PET-OMat-S (machine-learned potential) predicts that SmOsGe3 (space group I4mm) has a G_VRH of 39.18 GPa, a Hill Young's modulus EH of 104.0 GPa, a single-crystal elastic constant C11 of 147.0 GPa, a single-crystal elastic constant C12 of 74.06 GPa, a single-crystal elastic constant C13 of 74.95 GPa and a single-crystal elastic constant C33 of 166.8 GPa.